First-principles data

## interstitial H near the Ge(110)/GeO2 interface, d = 2.4 Å into Ge from interface 2, 2-fold Ge coordination for q = +1, 1-fold for q = -1
HSE06 results
remark: one site in one model; one charge is only metastable; this method missed its lab check
thermodynamic transition level ε(+1/0) relative to the Ge valence band maximum: 0.75 eV
(+1/0) charge transition level below the CBM of Ge: -0.09 eV
(+1/0) charge transition level above the VBM of amorphous GeO2: 4.16 eV
depth of the (+1/0) defect level below the conduction band edge of amorphous GeO2: 1.03 eV

## O vacancy close to the Ge(001)/HfO2 interface, 1.1 Å into the amorphous HfO2 from interface 2, the lower (001) face of Ge against HfO2, at a site bonded to 1 Ge + 1 Hf
HISS results
remark: one site in one model; one charge is only metastable; the same calculation in HSE06 missed its lab check
thermodynamic transition level ε(-1/-2) relative to the Ge valence band maximum: 1.73 eV